First-principles data

* Ba2MgTe2I2 (I4/mmm): LAK direction-averaged hole mass mh (harmonic mean) 0.593 mₑ
* Ag2POF5 (No. 44): PBEsol frequency of the lowest Γ-point optical mode (negative values denote imaginary frequencies) -32.88 1/cm, direction-averaged optical dielectric constant 2.423, long-wavelength index of refraction (isotropic average) 1.556
* TaSi2 (Cmcm), on the lattice of HfSi2: r²SCAN (remark: without LO-TO splitting) highest phonon wavenumber at q = 0 (without LO–TO splitting) 381 1/cm
* NaLi2BiI6 (sodium lithium bismuth iodide) (No. 146): HSE06 mass density 4.632 g cm⁻³, mean nearest-neighbour (NN) spacing 3.006 Å, length of lattice vector a 7.697 Å, lattice parameter c 21.11 Å, average distance from the I site to its 4 nearest neighbors 3.098 Å